Calculated properties

[r2SCAN] SrMgGaAl2 (Imm2, No. 44): volume = 22.8 Å³ per atom
[r2SCAN] U2Co3IrP4 (P-4m2, No. 115): volume = 14.5 Å³ per atom
[r2SCAN+rVV10] Cs3Na2TiP3 (Cmce, No. 64): volume = 29.9 Å³ per atom
[r2SCAN+rVV10] C11H17NO3S (P-1, No. 2): volume = 8.7 Å³ per atom
[r2SCAN] Rb2CuRhCl6 (Fm-3m, No. 225): volume = 23.2 Å³ per atom
[r2SCAN] HgCd2NpO6 (R3, No. 146): volume = 14.2 Å³ per atom
[r2SCAN] Ti2CoIr2CuGa2 (P-4m2, No. 115): volume = 13.8 Å³ per atom
[r2SCAN] Cr2RuRh9 (P4/mmm, No. 123): volume = 13.6 Å³ per atom
[r2SCAN] CaGaSi (P-6m2, No. 187): volume = 21.4 Å³ per atom
[r2SCAN] Er6Ni2Sn (Immm): volume = 24.4 Å³ per atom
[r2SCAN] Rb2GeO2S (P-1, No. 2): volume = 23.5 Å³ per atom
[r2SCAN] Sc4Mg5Co2 (P2/m): volume = 21.2 Å³ per atom
[r2SCAN] Y3PdGa12 (P4/mmm, No. 123): volume = 18.4 Å³ per atom
[r2SCAN+U] RaCrF4 (I4/mcm, No. 140): volume = 18.1 Å³ per atom
[r2SCAN+rVV10] Sn3Sb2Se (P21/c, No. 14): volume = 28.0 Å³ per atom
[r2SCAN+rVV10] K3Bi3MnSe8 (R-3m, No. 166): volume = 30.5 Å³ per atom
[r2SCAN] LaMo2Ge2C (P4/mmm, No. 123): volume = 17.0 Å³ per atom
[r2SCAN] Ce4Mg7Ge6 (C2/m, No. 12): volume = 23.3 Å³ per atom
[r2SCAN] Nd2MoN4 (Fddd, No. 70): volume = 16.3 Å³ per atom
[r2SCAN] LuCm3V4O16 (C222, No. 21): volume = 13.9 Å³ per atom
[r2SCAN] Er2Mg3Ru (P4/mmm, No. 123): volume = 23.0 Å³ per atom
[r2SCAN] LaYFe2Si4 (Pm, No. 6): volume = 17.4 Å³ per atom
[r2SCAN+U] NaLiMnO3 (C2/m, No. 12): volume = 9.4 Å³ per atom
[r2SCAN] BaIrIn3 (Pnma): volume = 25.9 Å³ per atom